Calculated properties

MACE-MPA-0 (machine-learned potential) run on Ti2N (P-31m), (10-11) surface, 6.5 Å film finished: surface energy σ = 2.2 J m⁻²
r²SCAN run on tetragonal ordered Ta₂Ge₀.₅Si₀.₅(101) (P4/mcc), d_slab = 7.9 Å finished: workfunction = 4.1 eV
DFT-LDA run on tetragonal B4 Ga1 Ge1 Mn10 (I422) finished: near-Fermi-level density of states (DOS, window half-width ≈ 0.4 eV) = 0.955 states/eV per atom, spin polarisation of the electronic states near the Fermi level = 23.50 %, largest atomic spin magnetic moment = 1.717 Bohr magnetons
GGA-PBEsol run on mitrofanovite Pt₃Te₄ (R-3m), Y_Pt center (next to 6 Te), 1-in-21 replacement finished: near-Fermi-level density of states (DOS, window half-width ≈ 0.4 eV) = 0.369 states/eV per atom
MACE-MPA-0 (machine-learned potential) run on tetragonal Ag1 F6 Pd1 Rb2 (I4/mmm), V_Rb× center, 30-site supercell, all Δμ = 0 relative to the elemental phases finished: defect formation enthalpy ΔHf = 4.2 eV
HSE run on rhombohedral Au1 Bi2 Sb1 (R-3m), V_Bi× center, 28-site supercell, all Δμ = 0 relative to the elemental phases (remark: doubtful: it includes the strain energy of another functional's geometry) finished: defect formation enthalpy ΔHf = 1.1 eV
BLYP+U run on tetragonal Gd1 Ru4 Sn6 (I-42m) finished: near-Fermi-level density of states (DOS, window half-width ≈ 0.4 eV) = 0.548 states/eV per atom, spin polarisation of the electronic states near the Fermi level = -2.00 %, largest atomic spin magnetic moment = 6.914 Bohr magnetons
HSE run on NaScGe₂O₆ pyroxene(001), d_slab = 5.3 Å finished: ionization energy = 7.1 eV
GGA-PBEsol run on tetragonal BiNbO₄ (bismuth niobate) (I4₁/a), Nb_Bi× center, calculated in a cell of 24 atoms finished: total magnetic moment per cell = 1.987 Bohr magnetons, largest atomic spin magnetic moment = 0.841 Bohr magnetons
PBEsol+DMFT run on hexagonal Co1 Ru3(0001) (P6₃/mmc), d_slab = 4.2 Å finished: maximum dynamically screened moment of a d shell in the paramagnetic state = 0.603 Bohr magnetons, maximum instantaneous local moment of a d shell = 1.631 Bohr magnetons, quasiparticle mass renormalisation = 1.548
HSE run on orthorhombic Ca1 Cu2 Si1 Te4 (Fmm2) finished: volume per atom = 30 Å³/atom
r²SCAN run on chalcopyrite magnesium germanium phosphide, Bi_Mg center, 1-in-10 replacement finished: lattice parameter a = 5.866 angstrom, unit-cell parameter c = 10.41 angstrom, average distance from the dopant site to its 4 nearest neighbors = 2.767 angstrom, volume change per atom = 1.538 %
GGA-PBEsol run on tetragonal In6 Ir4 Sr1(001) (I-42m), d_slab = 10.0 Å finished: workfunction = 4.2 eV
r²SCAN run on orthorhombic Ag1 Ba2 Sr1(100) (Pnma), d_slab = 8.5 Å finished: surface energy σ = 0.4 J m⁻²
GGA-PBEsol run on CsCl-type PdCu, Zr_Cu center, 1-in-16 replacement (remark: doubtful: the average over energy may be far from the value at the Fermi level itself, and can even change the other way) finished: near-Fermi-level density of states (DOS, window half-width ≈ 0.4 eV) = 0.519 states/eV per atom
r²SCAN run on Y2IrNi (Amm2), (010) surface, 3.9 Å film finished: near-Fermi-level density of states (DOS, window half-width ≈ 0.2 eV) = 0.620 states/eV per atom